DFT results

Pu₂SeCl₂ [R-3m] was studied in r²SCAN+rVV10, where its largest sphere-integrated spin magnetic moment equals 5.06 Bohr magnetons.